DFT results

Cu interstitial in a-TaC, starting positions at the largest voids, after relaxation, mean over sites by RPBE on r2SCAN geometries (remark: not checked against measurements; a learned potential made the glass; an estimate, as the glass settled further at some sites; the glass settled further at some sites) => formation energy in the Cu-rich limit (bulk Cu reference) 0.05 eV
molybdenum silicide MoSi2 [I4/mmm], Ir interstitial by RPBE on r2SCAN geometries (remark: not checked against measurements; may not be converged with the cell's size) => Ir defect formation energy (reference: elemental bulk Ir) 4.04 eV
RhAl intermetallic [Pm-3m], one S atom captured by the Rh monovacancy, 8 Al and 5 Rh around the S atom, energy to form the vacancy counted, S2 gas as the S source, removed Rh placed in a pure Rh reservoir by PBEsol on rescaled r2SCAN geometries (remark: not checked against measurements) => energy of solution ΔE_sol (ZPE not included) 2.70 eV, E_sol incl. r2SCAN ZPE 2.71 eV
amorphous SiO2 with one OH group per six Si atoms (Si36O75H6 model), one Cl2 molecule, lowest-energy site in one cell, centered 3.23 Å from the nearest atom of the pristine glass, shortest contact Cl–H 2.95 Å by r2SCAN on r2SCAN+rVV10 geometries (remark: not checked against measurements; the glass is a bond-switching model) => insertion energy (from the gas phase, negative when bound) -0.21 eV